compound  space group  theory  remark  bulk modulus [GPa]
V2Ag5Au3  Amm2  SevenNet-0 (machine-learned potential)  doubtful: it relaxed to a cell whose proportions differ from the given one's by over 8%  117
AuNb  Cmme, orthorhombic  PET-OMAD-S (machine-learned potential)  -  168
Pt₂YB₂C  I4/mmm, tetragonal  PET-OMat-S (machine-learned potential)  -  205
SnLaSbO₆  P312, trigonal  PET-MAD-S 1.6 (machine-learned potential)  -  133
Nb3MoCN2  Immm  MACE-MPA-0 (machine-learned potential)  -  280
TiLi₂Na₂O₄  C2/m, monoclinic  DFT-PBEsol  -  80
GeNb₂GaSb₂  P-4m2, tetragonal  DFT-PBEsol  -  137
MgBaS₂O₈  R-3, rhombohedral  PET-MAD-S 1.6+D3(BJ) (machine-learned potential)  -  63
HfRuFe4  F-43m  DFT-HSE06  -  169
TaTi₂ZrN₄  P2/m, monoclinic  DFT-PBEsol  -  298
PbMgSSe  C2/m, monoclinic  DFT-PBEsol  -  62
GaPd₂Pt  P4/mmm, tetragonal  PET-MAD-S 1.6 (machine-learned potential)  -  173
RhLaH₆  R-3m, rhombohedral  SevenNet-0 (machine-learned potential)  -  60
Sn₂Ni₂ScLa  P-3m1, trigonal  DFT-PBEsol  -  96
CsLiZnSe2  I-4m2  PET-OMat-S (machine-learned potential)  -  23
PbNaSb  P4/nmm, tetragonal  DFT-PBEsol  -  22
BaLaCu4  P6/mmm  DFT-HSE06  -  45
Mo₅Ta₃  P-4m2, tetragonal  PET-OMAD-S (machine-learned potential)  -  232
Ti2SbS  R3m  MACE-MPA-0 (machine-learned potential)  -  93
Al₃ZrHf₂  Cmmm, orthorhombic  PET-OMat-S (machine-learned potential)  -  105
NbS₂F₂  P-1, triclinic  SevenNet-l3i5+D3(BJ) (machine-learned potential)  -  33
InCuNi₂  P4/mmm, tetragonal  DFT-PBEsol  -  166
Al₂BSb₃  I-4m2, tetragonal  DFT-PBEsol  -  64
TaTiBa₂O₆  Fm-3m, cubic  PET-OMAD-S (machine-learned potential)  -  169
ZrZnO₃  R3c, rhombohedral  MACE-MPA-0 (machine-learned potential)  -  147
Hf₂C  Fd-3m, cubic  DFT-r2SCAN  -  156
SbTe₃  P4/mmm, tetragonal  DFT-PBEsol  -  59
NaSbN₂  R-3m, rhombohedral  DFT-PBEsol  -  110
BaSrBeAs2  Cmc21  DFT-PBEsol  -  41
BaSr5O6  P-62m  MACE-MPA-0 (machine-learned potential)  -  73
NbNiAg  P63/mmc  DFT-HSE06  -  177
Sc₃RbK₂Te₆  Cm, monoclinic  PET-OMat-S (machine-learned potential)  -  29